First-principles data

crystal, case, method, remark, result
HF attack on a Ga(OH)₂(H₂O)-AsH₂ cluster representing GaAs with Ga–As bond rupture in aqueous medium, "with 2 extra explicit water molecules and 1 M etchant, route where the new group first attaches to the metal", PBE0-D3(BJ)/SMD//B3LYP-D4, "this method missed its lab check; in ωB97M-V/SMD it lies below a neighboring minimum, so is no barrier from that side; includes the metal's uptake of water; the metal may hold too few waters", Gibbs energy ΔG of the Ga–As bond-breaking transition state TS3 at 25 °C referenced to infinitely separated reactants 3.1 kJ mol⁻¹
"Ge–N bond-breaking step in wet etching of surface-oxidized germanium nitride by aqueous H₂O₂ (GeF₃-NH₂ cluster, no O–O scission)", "1 M etchant, 3 more waters treated explicitly, associative channel", ωB97M-V/SMD//B3LYP-D4, "this method missed its lab check; in ωB97M-V/SMD it lies below a neighboring minimum, so is no barrier from that side", Gibbs free energy change at 25 °C from the isolated reactants to the third transition state (transfer of hydrogen) -0.6 kJ mol⁻¹